At the harmonic phonons in HSE06 (as a correction to r²SCAN's) level, CuLuO<sub>2</sub> (R-3m) (element: Cu) shows a root-mean-square displacement of Cu along one axis at 0 K by HSE06 of 0.0482 Å and a root-mean-square displacement of Cu along one axis at 298 K by HSE06 of 0.104 Å.